Simulation summary

At the DFT (r2SCAN) level, CaMgS2 [I4_1/amd, no. 141] shows a binding energy of a hydrogen-like donor of 22.7 meV, an orbital radius of a hydrogen-like donor of 13.4 Å and a static permittivity that screens a point charge of 22.7. At the G0W0 with spin-orbit coupling level, BaBeH4 [Pnma, no. 62] shows a calculated band gap of 5.93 eV. According to r2SCAN+rVV10, ZnInAsTe [Cc] has an energy of formation of -0.42 eV/atom. At the DFT (r2SCAN) level, MgTi2ON2 [P4/nmm, no. 129] shows a density of 4.79 g/cm³, an energy above competing phases of 48 meV/atom, a cohesive energy of 6.15 eV/atom and a states at Fermi level of 0.32 per eV per atom. At the r2SCAN+rVV10 level, the (110) face of Cs2PdI4 [P4/mmm, no. 123] shows a surface energy of 0.24 J/m2. At the DFT (r2SCAN) level, Mn3Ta7O20 [Cmmm, no. 65] shows a volume of 11.8 Å³/atom. According to DFT (r2SCAN), Y12Hf15N28 [R-3, no. 148] has a volume of 12.9 Å³/atom. According to a fit to the RPA's screening (on r2SCAN's bands), SrAl2ThO6 [P4/mmm] has an inverse range of the screening of 1.51 Å⁻¹.